Simulation summary

At the PBEsol level, Co3AgCu4 in Cm ([100]–[010] shear strain: +2.25%) shows an average DOS within approximately ±0.2 eV of the Fermi level of 0.872 states/eV per atom, a spin polarization near the Fermi level of -58.07 %, a maximum site-projected spin moment of 1.654 μ_B, a strain energy per atom of 0.838 meV atom⁻¹ and a shear stress of 1.007 GPa.
According to r2SCAN, MnGa2 in P4/mmm has an average DOS within approximately ±0.2 eV of the Fermi level of 0.404 states/eV per atom, a mean magnitude of the group velocity on the Fermi surface of 6.100 10⁵ m/s, a spin polarization near the Fermi level of -13.01 %, a Voigt–Reuss–Hill shear modulus of 57.68 GPa, a Young's modulus (Voigt–Reuss–Hill average) of 143.2 GPa and an elastic constant C11 of 203.3 GPa.
At the SG4 level, La4Zn2In in R-3m shows an average DOS within approximately ±0.2 eV of the Fermi level of 1.044 states/eV per atom.
According to LDA, Sc6Bi2P in P-62m has an average DOS within approximately ±0.2 eV of the Fermi level of 1.416 states/eV per atom.
At the PBEsol level, CrMo2SiN2 in P4mm shows an average DOS within approximately ±0.2 eV of the Fermi level of 0.490 states/eV per atom.
According to PBEsol, Ti8Ni in I4/mmm has an average DOS within approximately ±0.2 eV of the Fermi level of 1.725 states/eV per atom.
At the PBEsol level, Fe3Pb2 in R-3m (using the Fe3Sn2 cell parameters) shows an average DOS within approximately ±0.2 eV of the Fermi level of 0.552 states/eV per atom, a spin polarization near the Fermi level of 17.14 % and a maximum site-projected spin moment of 2.117 μ_B.
At the PBEsol level, CoCu7 in P2/m shows an average DOS within approximately ±0.2 eV of the Fermi level of 0.529 states/eV per atom, a spin polarization near the Fermi level of -39.80 % and a maximum site-projected spin moment of 1.317 μ_B.
According to HSE06, BaSrCuP2 in Cmc21 ((001) biaxial strain, ε_∥ = +2%, ε_⊥ = 0) has an average DOS within approximately ±0.2 eV of the Fermi level of 0.393 states/eV per atom.
According to MS1, MoCoPt2 in P4/mmm has an average DOS within approximately ±0.2 eV of the Fermi level of 0.821 states/eV per atom, a mean magnitude of the group velocity on the Fermi surface of 3.291 10⁵ m/s, a spin polarization near the Fermi level of 20.59 % and a maximum site-projected spin moment of 1.770 μ_B.
According to r2SCAN, Pt8Al in I4/mmm has an average DOS within approximately ±0.2 eV of the Fermi level of 0.861 states/eV per atom.
At the r2SCAN level, NbMo4Co in F-43m (remark: not the ground state) shows an average DOS within approximately ±0.2 eV of the Fermi level of 0.769 states/eV per atom, a spin polarization near the Fermi level of -30.93 % and a maximum site-projected spin moment of 2.258 μ_B.